{"compound": "hexagonal La₂O₃", "space_group": "P3̄m1", "system": "Y_La-Y_La, charge -1, spin 1/2, about C1 symmetry, nucleus: La with 7 O at 2.35 to 2.89 Å, with the most spin", "method": "PBEsol on HSE06 geometries", "remark": "the defect's images may have set the spin's place; the isotropic part lacks core polarization", "¹³⁹La isotropic hyperfine coupling constant [MHz]": 2.65, "¹³⁹La dipolar hyperfine term A_dip (A∥ = A_iso + 2A_dip) [MHz]": 5.94}
{"compound": "amorphous SiO2 with 4.1 OH per nm²", "system": "reaction O-H* + O-Ti(C5H5)(NMe2)2* → (O)2Ti(C5H5)(NMe2)* + HNMe2 (later ligand exchange; following O-H* + TiCp(NMe2)3 → O-Ti(C5H5)(NMe2)2* + HNMe2; the grafted Ti is bonded to one O of the surface), 1.45 nm² cell", "method": "HSE06-D3(BJ)//r²SCAN+rVV10", "remark": "r2SCAN+rVV10 missed its lab check on barriers; one patch of a glass that a learned potential made", "reaction barrier [eV]": 0.33, "E(TS) − E(adsorbed products) [eV]": 0.65, "overall activation energy (maximum energy increase from any state to any later state, including desorption) [eV]": 0.34}
{"compound": "gallium arsenide GaAs", "system": "point defect Sn_As", "method": "DD-RSH-CAM", "minimum Sn–Ga interatomic distance in charge state +1 [angstrom]": 2.54, "magnitude of the Sn displacement from its lattice site for defect charge +1 [angstrom]": 0.05, "minimum Sn–Ga interatomic distance in charge state 0 [angstrom]": 2.54, "magnitude of the Sn displacement from its lattice site for defect charge 0 [angstrom]": 0.02, "minimum Sn–Ga interatomic distance in charge state -1 [angstrom]": 2.53, "magnitude of the Sn displacement from its lattice site for defect charge -1 [angstrom]": 0.02}
{"compound": "the reaction CH2N* → CH2* + N* on Ni/Si-terminated NiSi(010) (axes b < a < c)", "method": "r²SCAN+rVV10//rev-vdW-DF2", "remark": "not checked against measurements", "ΔE_rxn (species adsorbed separately) [eV]": -1.03}
{"compound": "amorphous 5:1:6 indium-gallium-zinc oxide", "system": "In atom (bonded to 6 O; 3.44 Å from the defect) at an O vacancy (charge +2; the missing O was bonded to 2 In and 2 Zn; nearest metals In at 2.2 Å, Zn at 2.5 Å, Zn at 2.5 Å, Zn at 2.9 Å and Zn at 3.2 Å)", "method": "LAK on r²SCAN geometries", "remark": "such values missed their lab check, which had only other elements; a learned potential made the glass; includes a lasting rearrangement of the glass", "¹¹⁵In nuclear quadrupole coupling constant (C_Q) [MHz]": 148}
{"compound": "amorphous 3:1:1 indium-gallium-zinc oxide", "system": "In atom (neighbours O at 2.10, 2.11, 2.12, 2.17 and 2.27 Å; nearest metal Ga at 2.85 Å; 2.8 Å from the defect) at interstitial H (charge +1; as a hydroxyl; nearest metals Zn at 2.4 Å, In at 2.6 Å, In at 2.7 Å, In at 2.8 Å and In at 3.4 Å)", "method": "HSE06 ΔSCF on r²SCAN geometries", "remark": "not checked against measurements; a learned potential made the glass; without the cell's charged background, about 0.2 eV higher per unit of positive charge", "ΔE_B(In 3d) with respect to the pristine-film In average [eV]": 0.30}
{"compound": "In-Ga-O in the amorphous phase (In:Ga at. ratio 1:1)", "system": "Ga atom (bonded to 4 O at 1.86 to 1.96 Å), quenched sample no. 8, free of defects", "method": "r2SCAN", "remark": "such values missed their lab check; a learned potential made the glass", "C_Q (e²qQ/h) of ⁷¹Ga [MHz]": 19.4, "η_Q": 0.83}
{"compound": "amorphous 2:3:1 indium-gallium-zinc oxide", "system": "O atom (neighbours Ga at 1.87 Å (which has 4 O), Zn at 2.06 Å (5 O), In at 2.15 Å (4 O), Zn at 2.34 Å (3 O); 2.36 Å from the defect) at an O vacancy with one H 2.9 Å away (charge -1; as H on metal; the missing O was bonded to 2 In and 2 Ga; the metals nearest to the vacant site are Zn at 0.9 Å, In at 2.2 Å, In at 2.4 Å, Ga at 2.6 Å and Zn at 3.4 Å)", "method": "r²SCAN ΔSCF", "remark": "not checked against measurements; a learned potential made the glass; metals trap two of the electrons, and in HSE06 such forms are almost never as stable as charge +1; without the cell's charged background, about 0.2 eV higher per unit of positive charge", "ΔE_B(O 1s) with respect to the pristine-film O average [eV]": 0.07}
{"compound": "pristine TiC(100)", "system": "ordered monolayer of the phosphonic acid C8H19O3P (R-PO(OH)2 → RPO3H* + ½ H2, R = octyl), molecules packed at 3.06 per nm², 2 to a cell", "method": "rev-vdW-DF2", "remark": "this kind of calculation missed its lab check", "z_max(molecules) − z_max(uncoated surface), excluding H atoms [angstrom]": 8.6}
{"compound": "aluminum nitride AlN", "system": "Ca_Al-Mg_Al, charge 0, spin 1, about Cs symmetry, nucleus: N with 3 Al at 1.92 to 1.94 Å and 1 Ca at 2.22 Å, with the most spin", "method": "PBEsol on HSE06 geometries", "remark": "the ground state is unsure", "isotropic hyperfine parameter A_iso of ¹⁴N [MHz]": 7.53, "¹⁴N dipolar HFCC A_dip (A∥ = A_iso + 2A_dip) [MHz]": 12.8, "¹⁴N NQCC [MHz]": 3.28, "net unpaired spin inside the atomic Voronoi polyhedron [electrons]": 0.547}
{"compound": "In-Zn-O in the amorphous phase (In:Zn at. ratio 2:1)", "system": "O atom (bonded to 3 In and 1 Zn; 3.80 Å from the defect) at an O vacancy with one H 2.5 Å away (charge -1; as H on metal; the missing O was bonded to 4 In; the metals nearest to the vacant site are In at 1.6 Å, In at 1.9 Å, In at 2.4 Å, In at 2.6 Å and Zn at 3.6 Å)", "method": "r2SCAN", "remark": "not checked against measurements; a learned potential made the glass; it may ionize in a larger cell; metals trap two of the electrons, and in HSE06 such forms are almost never as stable as charge +1; without the cell's charged background, about 0.2 eV higher per unit of positive charge; with the core hole its sign may differ", "ΔE_B(O 1s, initial state) with respect to the pristine-film O average [eV]": 0.38, "initial-state ΔBE(O 1s) vs. the same atom without the defect [eV]": -0.12}
{"compound": "monoclinic HfO2(001) on amorphous SiO2", "system": "O atom (bonded to 4 Hf at 2.11 to 2.32 Å; 2.5 Å from the defect's centre; 2.5 Å into the monoclinic HfO2 from the interface) at an O vacancy (charge 0; 3.5 Å into the monoclinic HfO2 from the interface) in a stack", "method": "HSE06 ΔSCF", "remark": "atoms' shifts narrowly missed their lab check; one small model of the interface", "ΔBE (O 1s, same atom, with defect minus without) [eV]": 0.12}